First-principles data

- aqueous oxidation of the Si-As bond of SiH2(OH)-AsH2 (a cluster model of arsenic-doped silicon) by H2O2 with NH3, multi-step oxidation pathway, 3 extra explicit waters, 1 mol L⁻¹ pre-associated etchant: r2SCAN-D4/SMD//B3LYP-D4 (remark: this method missed its lab check) Gibbs energy barrier at 25 °C (largest rise from the reactants or any minimum reached first) 37.0 kJ/mol, log10 of the Eyring rate per bond in s⁻¹ (25 °C, 1 mol/L of preassociated etchant) 6.3